DFT results

Q: What does HSE06+D3(BJ) give for a neutral Cd vacancy defect (site 1 of 2) in CdO2Sn (No. 25) (supercell size: 24 atoms) (remark: doubtful: a label or description may not fit the structure that was computed)?
A: The calculated energy gap between occupied and unoccupied states is 0.000 eV.

Q: What does r2SCAN+D3(BJ) give for a neutral Sn vacancy defect in BaO3Sn2 (No. 52) (supercell size: 24 atoms)?
A: The calculated energy gap between occupied and unoccupied states is 0.000 eV.

Q: What does PBEsol give for Bi substituting for Cu in stannite-type Cu2HgS4Sn (1/8 substitution)?
A: The calculated energy gap between occupied and unoccupied states is 0.000 eV.

Task: estimate the PBEsol result for Ru substituting for Fe in Al2FeLiO6 (No. 12) (1/5 substitution) (remark: not the ground state).
Answer: calculated energy gap between occupied and unoccupied states 0.000 eV

Task: estimate the PBEsol result for S substituting for As (site 1 of 3) in As4BGa7Sb4 (No. 38) (1/8 substitution).
Answer: calculated energy gap between occupied and unoccupied states 0.000 eV

Task: estimate the r2SCAN+D3(BJ) result for a neutral Nb vacancy defect (site 2 of 2) in MgNb2O8Zr (No. 3) (supercell size: 48 atoms).
Answer: calculated energy gap between occupied and unoccupied states 0.976 eV

Q: What does LDA give for Cr substituting for Re (next to 3 Re, 1 S, 3 Se and 2 Te) in Re2SSe2Te (No. 2) (1/12 substitution)?
A: The calculated energy gap between occupied and unoccupied states is 0.080 eV.

Q: What does HSE06 give for Fe substituting for Pb in beta-PbO2 (P42/mnm) (1 in 8) (remark: doubtful: the moment doesn't fit the electron count, so bands are partly filled on this k-mesh)?
A: The calculated energy gap between occupied and unoccupied states is 0.000 eV, the net spin magnetisation per cell is 3.75 μ_B and the maximum local spin moment is 3.526 μ_B.

Task: estimate the HISS result for Te substituting for Ta in trirutile O6Ta2V (doped with 25% tellurium) (remark: not the ground state).
Answer: calculated energy gap between occupied and unoccupied states 2.281 eV, net spin magnetisation per cell 5 μ_B and maximum local spin moment 2.342 μ_B

Task: estimate the r2SCAN+D3(BJ) result for P substituting for N (next to 2 In and 4 Sc) in In3N6Sc2Y (No. 47) (1/12 substitution).
Answer: calculated energy gap between occupied and unoccupied states 0.132 eV

Q: What does HSE06 give for Sb substituting for Po (site 1 of 3) in PoTl2 (No. 143) (doped with 11.1% antimony) (remark: doubtful: the moment doesn't fit the electron count, so bands are partly filled on this k-mesh)?
A: The calculated energy gap between occupied and unoccupied states is 0.000 eV, the net spin magnetisation per cell is 0.750 μ_B and the maximum local spin moment is 0.192 μ_B.

Q: What does HSE06 give for beta-Al9Mn3Si (remark: doubtful: the moment doesn't fit the electron count, so bands are partly filled on this k-mesh)?
A: The calculated energy gap between occupied and unoccupied states is 0.000 eV and the maximum local spin moment is 2.502 μ_B.

Task: estimate the HSE06+SOC result for P substituting for Sn in rock-salt SnTe (Fm-3m) (1 in 16) (remark: doubtful: the cells may be in different spin or electronic states, so their differences needn't come from the stated change).
Answer: calculated energy gap between occupied and unoccupied states 0.153 eV

Q: What does HSE06 give for O substituting for P (next to 4 In) in Ga5In2P3Sb4 (No. 8) (1/9 substitution)?
A: The calculated energy gap between occupied and unoccupied states is 0.000 eV.

Q: What does r2SCAN give for a neutral Ge vacancy defect (site 1 of 2) in GeSi5 (No. 146) (supercell size: 48 atoms)?
A: The calculated energy gap between occupied and unoccupied states is 0.000 eV.

Task: estimate the r2SCAN+D3(BJ) result for C substituting for In (site 2 of 2) in diindium pentatelluride (No. 1) (1/8 substitution).
Answer: calculated energy gap between occupied and unoccupied states 0.000 eV